Calculated properties

optB88-vdW//rev-vdW-DF2 gives SiH<sub>2</sub>I<sub>2</sub> on Ni/Si-terminated NiSi(111) with 8.6 preadsorbed CO per nm² (surface cell area 1.16 nm²) (remark: the same calculation in rev-vdW-DF2 missed its lab check on clean surfaces; the surface itself rearranges; it may split as it lands; an adsorbed state may be short-lived; the clean surface was searched harder than the layer; it binds differently on the clean surface) a change in adsorption energy relative to the clean surface (positive = weaker binding) of 0.13 eV.

RPBE//rev-vdW-DF2 predicts that Rh(MeCp)(chd) adsorbed on Rh(111) precovered with 7.6 O per nm² (1.57 nm² cell, chd: 1,3-cyclohexadiene) (remark: the same calculation in rev-vdW-DF2 missed its lab check on clean surfaces; includes a transfer of charge that depends on the cell, and is probably overstated; the layer has a lower arrangement that the search missed; the search may have missed a lower arrangement of the layer; it binds differently on the clean surface) has a change in adsorption energy relative to the clean surface (positive = weaker binding) of -0.42 eV.

RPBE//rev-vdW-DF2 predicts that CH<sub>3</sub>CHI adsorbed on Ru(0001) precovered with p-cymene at 0.6 molecules per nm² (1.59 nm² cell, cymene: p-cymene) (remark: the same calculation in rev-vdW-DF2 missed its lab check on clean surfaces; the clean surface's cell may differ in width) has a change in adsorption energy relative to the clean surface (positive = weaker binding) of 0.03 eV.

optB88-vdW//rev-vdW-DF2 predicts that SiH<sub>3</sub>N(CH<sub>3</sub>)<sub>2</sub> adsorbed on the I-precovered Si-terminated C54-TiSi<sub>2</sub>(111) surface (5.9 I/nm²) (surface cell area 1.36 nm²) (remark: the same calculation in rev-vdW-DF2 missed its lab check on clean surfaces; an adsorbed state may be short-lived; the layer has a lower arrangement that the search missed; it binds differently on the clean surface) has a change in adsorption energy relative to the clean surface (positive = weaker binding) of 0.34 eV.

RPBE//rev-vdW-DF2 predicts that Zn(C<sub>2</sub>H<sub>5</sub>)<sub>2</sub> on the (110) surface of molybdenum precovered with 3.6 C<sub>2</sub>H<sub>5</sub> species per nm² (surface cell area 1.12 nm²) (remark: the same calculation in rev-vdW-DF2 missed its lab check on clean surfaces; the layer rearranges into a higher form than its reference, and a lower one may exist; an adsorbed state may be short-lived; it may split as it lands) has a change in adsorption energy relative to the clean surface (positive = weaker binding) of 0.72 eV.

optB88-vdW//rev-vdW-DF2 gives HCHO adsorbed on the (111) surface of iridium precovered with 1.9 hfac per nm² (1.61 nm² cell, hfac: hexafluoroacetylacetonate) (remark: the same calculation in rev-vdW-DF2 missed its lab check on clean surfaces; an adsorbed state may be short-lived; the clean surface's cell may differ in width) a change in adsorption energy relative to the clean surface (positive = weaker binding) of 0.00 eV.

optB88-vdW//rev-vdW-DF2 gives SiH<sub>4</sub>* on iPr-DAD-precovered Si-terminated CoSi<sub>2</sub>(111) (0.7 iPr-DAD per nm²) (1.49 nm² cell, iPr-dad: 1,4-diisopropyl-1,4-diazabutadiene) (remark: the same calculation in rev-vdW-DF2 missed its lab check on clean surfaces; the clean surface's cell may differ in width) a change in adsorption energy relative to the clean surface (positive = weaker binding) of -0.08 eV.

r²SCAN+rVV10//rev-vdW-DF2 predicts that adsorbed WF<sub>6</sub> on tetragonal WSi<sub>2</sub>(112) (Si termination, 14.5 F/nm² preadsorbed) (surface cell area 1.24 nm²) (remark: the same calculation in rev-vdW-DF2 missed its lab check on clean surfaces; the surface itself rearranges; the layer rearranges into a lower form than its reference; may include a further rebuilding of the surface; it binds differently on the clean surface) has a change in adsorption energy relative to the clean surface (positive = weaker binding) of 0.96 eV.

rev-vdW-DF2 gives SiH<sub>3</sub>SiH<sub>2</sub> on Co/Si-terminated CoSi(100) + 0.6 iPr-dad/nm² precoverage (1.56 nm² cell, iPr-dad: 1,4-diisopropyl-1,4-diazabutadiene) (remark: this method missed its lab check on clean surfaces; the clean surface's cell may differ in width) a change in adsorption energy relative to the clean surface (positive = weaker binding) of -0.20 eV.